Formula  Space group  Method  Result  lab value
Sn5PbS4Se2  Amm2  DFT-PBEsol  crystal density 6.041 g/cm³; average distance from each atom to its closest neighbor 2.859 Å; a-axis lattice constant 5.849 Å; unit-cell edge length b 5.852 Å; lattice parameter c 17.46 Å; mean separation ⟨d⟩ between lead and its 6 closest neighbors 2.942 Å  -
La2AlGaO6  R-3  DFT-PBE  crystal density 6.689 g/cm³; average distance from each atom to its closest neighbor 2.038 Å; a-axis lattice constant 5.508 Å; lattice parameter c 13.33 Å; mean separation ⟨d⟩ between gallium and its 6 closest neighbors 2.003 Å; mean separation ⟨d⟩ between aluminum and its 6 closest neighbors 1.926 Å  -
HfSnSiGeO8  I-4  DFT (r2SCAN)  crystal density 7.278 g/cm³; average distance from each atom to its closest neighbor 1.782 Å; a-axis lattice constant 4.773 Å; lattice parameter c 10.54 Å; mean separation ⟨d⟩ between germanium and its 4 closest neighbors 1.767 Å; mean separation ⟨d⟩ between silicon and its 4 closest neighbors 1.664 Å  -
Hf3ZrNbC3N2  Imm2  DFT (r2SCAN)  crystal density 10.87 g/cm³; average distance from each atom to its closest neighbor 2.253 Å; a-axis lattice constant 3.250 Å; unit-cell edge length b 4.550 Å; lattice parameter c 16.20 Å; mean separation ⟨d⟩ between hafnium and its 6 closest neighbors 2.279 Å  -
InSc$_{3}$N$_{4}$  Pm$\bar{3}$m  DFT-PBE  crystal density 5.313 g/cm³; average distance from each atom to its closest neighbor 2.286 Å; a-axis lattice constant 4.572 Å; mean separation ⟨d⟩ between scandium and its 6 closest neighbors 2.286 Å; mean separation ⟨d⟩ between indium and its 6 closest neighbors 2.286 Å  -
HgCd$_{4}$MgSe$_{4}$S$_{2}$  Cm  DFT (r2SCAN)  crystal density 5.326 g/cm³; average distance from each atom to its closest neighbor 2.569 Å; a-axis lattice constant 15.72 Å; unit-cell edge length b 4.274 Å; lattice parameter c 10.15 Å; angle β between the conventional lattice vectors a and c 105.3 deg  -
NaLiNb2O6  R3  DFT-PBE  crystal density 4.191 g/cm³; average distance from each atom to its closest neighbor 1.971 Å; a-axis lattice constant 5.323 Å; lattice parameter c 15.10 Å; mean separation ⟨d⟩ between lithium and its 6 closest neighbors 2.285 Å; mean separation ⟨d⟩ between sodium and its 6 closest neighbors 2.392 Å  -
InGaAlSb2As  C2  DFT-PBEsol  crystal density 5.137 g/cm³; average distance from each atom to its closest neighbor 2.570 Å; a-axis lattice constant 6.113 Å; unit-cell edge length b 18.34 Å; lattice parameter c 6.113 Å; angle β between the conventional lattice vectors a and c 90.07 deg  -
Sn$_{3}$Si$_{5}$Ge$_{4}$  P31m  DFT-PBEsol  crystal density 4.467 g/cm³; average distance from each atom to its closest neighbor 2.466 Å; a-axis lattice constant 7.073 Å; lattice parameter c 6.754 Å; mean separation ⟨d⟩ between germanium and its 4 closest neighbors 2.486 Å; mean separation ⟨d⟩ between silicon and its 4 closest neighbors 2.505 Å  -
In$_{2}$Al$_{7}$Ni$_{6}$  R3  DFT-PBE  crystal density 5.758 g/cm³; average distance from each atom to its closest neighbor 2.462 Å; a-axis lattice constant 7.109 Å; lattice parameter c 15.23 Å; mean separation ⟨d⟩ between indium and its 6 closest neighbors 2.659 Å; mean separation ⟨d⟩ between aluminum and its 6 closest neighbors 2.541 Å  -
MoIn  Pm$\bar{3}$m  DFT-PBE  crystal density 9.605 g/cm³; average distance from each atom to its closest neighbor 2.871 Å; mean separation ⟨d⟩ between molybdenum and its 8 closest neighbors 2.871 Å; mean separation ⟨d⟩ between indium and its 8 closest neighbors 2.871 Å  -
Ge$_{2}$BiSbTe$_{4}$Se  Cm  DFT-PBEsol  crystal density 6.618 g/cm³; average distance from each atom to its closest neighbor 2.802 Å; a-axis lattice constant 13.40 Å; unit-cell edge length b 5.931 Å; lattice parameter c 9.483 Å; angle β between the conventional lattice vectors a and c 134.8 deg  -
cubic perovskite potassium niobate  -  DFT (r2SCAN)  crystal density 4.682 g/cm³; average distance from each atom to its closest neighbor 2.164 Å; a-axis lattice constant 3.997 Å; mean separation ⟨d⟩ between potassium and its 3 closest neighbors 2.826 Å  density 4.634 g/cm³ (cubic perovskite, calculated from crystal structure), a = 4.007 Å (cubic perovskite)
CdMgTe2  I-42d  DFT-PBE  crystal density 4.606 g/cm³; average distance from each atom to its closest neighbor 2.829 Å; a-axis lattice constant 6.556 Å; lattice parameter c 13.15 Å; mean separation ⟨d⟩ between magnesium and its 4 closest neighbors 2.816 Å  -
cubic titanium trialuminide  -  DFT-PBE  crystal density 3.396 g/cm³; average distance from each atom to its closest neighbor 2.813 Å; a-axis lattice constant 3.979 Å; mean separation ⟨d⟩ between aluminum and its 12 closest neighbors 2.813 Å; mean separation ⟨d⟩ between titanium and its 12 closest neighbors 2.813 Å  a = 3.972 Å (metastable L1_2, AuCu3 type, made by splat cooling); TiAl3 (I4/mmm): density 3.35 g/cm³
Co3Ni2Cu3Al8  Pmm2  DFT-PBEsol  crystal density 6.073 g/cm³; average distance from each atom to its closest neighbor 2.469 Å; a-axis lattice constant 2.858 Å; unit-cell edge length b 5.809 Å; lattice parameter c 11.54 Å; mean separation ⟨d⟩ between nickel and its 14 closest neighbors 2.651 Å  -